a 4-atom Nb cluster on Rh(111), lowest form found, unreacted with the surface | DFT-PBEsol (remark: the same calculation in r2SCAN+rVV10 missed its lab check; the program warned about an electronic state) | Eb = (E_slab + n E_atom − E_cluster/slab)/n 7.38 eV
a 3-atom Sn cluster on bare GaAs(110), lowest form found, unreacted with the surface | rev-vdW-DF2 (remark: the same calculation in r2SCAN+rVV10 missed its lab check; the program warned about an electronic state; the flat form isn't level) | Eb = (E_slab + n E_atom − E_cluster/slab)/n 2.91 eV